Simulation summary

AlZnLa3S7 (P63), self-localized electron; DFT-r2SCAN; self-trapping energy 0.34 eV; energy level below the conduction band minimum 1.63 eV; distortion energy E_dist 1.29 eV; hopping barrier 0.10 eV
MgSiP1.5As0.5 (I-42d), random alloy; DFT-r2SCAN; mixing enthalpy ΔH_mix 3.4 meV atom⁻¹; solid-solution interaction parameter W 0.037 eV per shared site; mass density 2.64 g/cm^3; excess volume relative to Vegard's law -0.1 %
CdZnS2 (Pmc21), Al on Zn's site; r2SCAN with HSE06 band edges; (+/0) defect level above the top of the valence band 2.58 eV; (+/0) defect level below the bottom of the conduction band 0.03 eV
full-Heusler GaNbNi2, (100) face, terminated by 2 Ni, with NbGa beneath and, on the other side, NbGa-terminated, with 2 Ni beneath; DFT-r2SCAN; averaged surface energy E_surf 2.43 J/m^2; isotropic part of the mean tensile surface stress 3.3 N/m
Cd4TeSe3 (P-43m), interstitial Se diffusion, path: the easiest; HSE06 on a learned potential's paths; diffusion barrier 0.50 eV
Sn3BaO4 (P-62c), (11-20) face, Sn-terminated, with Sn and 2 O beneath, from the bulk band edges; DFT-HSE06; EA 2.90 eV
C24H22Na2O12P4 (P-1), (001) surface, ending in Na over O; r2SCAN+rVV10; surface energy 0.46 J/m^2
MgZnSeS (P3m1), V on Mg's site; r2SCAN with HSE06 band edges; free-to-bound emission linewidth at room temperature (hole capture in charge state 0) 0.41 eV
monoclinic HfO2 (P21/c), Ca replacing Hf; PBE0; metastable (−/2−) defect level above the top of the valence band 1.27 eV
V2Mg3O8 (R-3m), vacancy on the O sublattice, site 18h at 0.15 0.85 0.58; DFT-HSE06 (remark: further charges may be stable); (+/0) defect level above the top of the valence band 3.74 eV; (+/0) defect level below the bottom of the conduction band 1.23 eV
Ba9In4N (I4/m), (001) surface, ending in Ba9In4N over Ba9In4N; DFT-r2SCAN; surface energy 0.43 J/m^2
4H-SiC, B replacing Si complexed with Be replacing Si; DFT-HSE06; Eb (EF at the VBM, positive if bound) 0.67 eV; Eb (EF at midgap, positive if bound) -0.55 eV; Eb (EF at the CBM, positive if bound) -1.00 eV; Eb (neutral defects, positive if bound) 0.67 eV
Cu3Sn(PO4)4 (Pm), (010) surface, ending in 2 O over Cu2P2O4, from the bulk band edges; DFT-r2SCAN; EA 7.90 eV
Cu4Ge (I4/m), (110) face, terminated by a half-occupied layer of Ge, with Cu beneath; DFT-r2SCAN; surface energy 1.31 J/m^2
NbZr4C5 (I4/mmm), (101) face, Zr-terminated, with C, Zr, C, Zr, C and Zr beneath; DFT-r2SCAN; electron work function 3.40 eV
SmCs3P2S8 (P21/c), (001) face, Cs-terminated, with S beneath; r2SCAN+rVV10; outward displacement of the outermost Cs atoms relative to the slab centre -0.09 Å
GaAgSeS (Cc), (11-1) face, Ag-terminated, with S beneath, from the bulk band edges; DFT-HSE06; IP 5.90 eV
ZrPtBa2O6 (Fm-3m), vacancy on the Zr sublattice; DFT-HSE06; (3−/4−) defect level above the top of the valence band 1.00 eV; (3−/4−) defect level below the bottom of the conduction band 2.31 eV
NaGe3P3 (Pmc21), (011) surface, ending in Na over P, from the bulk band edges; DFT-r2SCAN; EA 3.22 eV
Ti6Li2O13 (C2/m), vacancy on the O sublattice, site 4i at 0.16 0 0.9; DD-RSH-CAM (remark: further charges may be stable); (2+/+) defect level above the top of the valence band 4.14 eV; (2+/+) defect level below the bottom of the conduction band 1.97 eV
MgB9N (R-3m), self-trapped hole (STH); DFT-r2SCAN (remark: no self-trapped carrier was found); self-trapping energy 0.00 eV
Nb3LiO8 (Cmcm), vacancy on the O sublattice, site 4c at 0 0.92 0.25, in the growth that favours it most; r2SCAN with HSE06 band edges (remark: further charges may be stable); formation energy at the VBM for charge state +2 -4.68 eV; formation energy at the VBM for charge state +1 -0.98 eV; formation energy at the VBM for charge state 0 2.97 eV
Pt2B (Pnnm), (100) face, terminated by a half-occupied layer of B, with 2 Pt beneath; DFT-r2SCAN; tensile surface stress τ averaged over in-plane directions 2.4 N/m
ThCr2Si2-type Ni2PrAs2, (001) face, terminated by a half-occupied layer of Pr, with As beneath; DFT-r2SCAN; outward displacement of the outermost Pr atoms relative to the slab centre -0.39 Å
VAgP2S6 (P2/c), neutral vacancy on the Ag sublattice, Ag-rich; r2SCAN+rVV10; energy of formation 1.12 eV
Cs3B6H12Se4Br (P63mc), (11-20) face, terminated by 2 H, with Cs beneath; DFT-r2SCAN; outward displacement of the outermost H atoms relative to the slab centre -0.01 Å
CuLaOS (P4/nmm), N replacing S; DFT-HSE06; (+/0) defect level above the top of the valence band 0.24 eV; (+/0) defect level below the bottom of the conduction band 2.66 eV; (0/−) defect level above the top of the valence band 0.88 eV; (0/−) defect level below the bottom of the conduction band 2.02 eV
Sc5SbTe5 (C2/m); r2SCAN+rVV10; V/N 27.0 A^3/atom
In0.369Al0.631P (F-43m), random alloy; r2SCAN+rVV10; V/N 22.1 A^3/atom
AgMnS2 (C2/m), (110) surface, ending in S over AgMn; DFT-r2SCAN; tensile surface stress τ averaged over in-plane directions 1.7 N/m
InP, Cd replacing In complexed with Mg replacing In; DFT-r2SCAN; Eb ((Cd_{In}-Mg_{In})²⁻ formed from Cd_{In}⁻ + Mg_{In}⁻, positive if bound) -0.29 eV
diamond cubic Si (Fd-3m), Bi on Si's site next to interstitial Si; DFT-HSE06 (remark: shallow levels aren't counted); highest stable q 3 e; most negative stable charge state -1 e